DFT results

Crystal  Case  Theory  Remark  Transition level (0/2−) below Ec [eV]  Acceptor level (0/−) below Ec [eV]  Double acceptor level (−/2−) below Ec [eV]
interstitial molecular O2 in amorphous InGaZnO4 quenched at 3 K/ps  at a site beside a void where it rests at charge 0 as a triplet O2 molecule, with O bonded to no metal, and O bonded to no metal  DD-PBE0  a learned potential made the glass; not checked against measurements, and a related check on crystals missed; one site in one model; includes a lasting rearrangement of the glass  0.65  0.78  0.53